Simulation summary

Sc5Co2In4 (Pbam) by DFT (r2SCAN) -> electrons per atom (filled shells, Sc 3d) 1.9, band centre from the Fermi level (filled shells, Sc 3d) -1.60 eV, electrons per atom (filled shells, Co 3d) 7.9, band centre from the Fermi level (filled shells, Co 3d) -1.63 eV, electrons per atom (filled shells, In 5s) 1.2, band centre from the Fermi level (filled shells, In 5s) -5.95 eV
Li3Ce3PuSe8 (R-3m) by r2SCAN+rVV10 -> nearest neighbours (Li–Se) 2.87 Å, nearest neighbours (Pu–Se) 2.87 Å, nearest neighbours (Ce–Se) 2.94 Å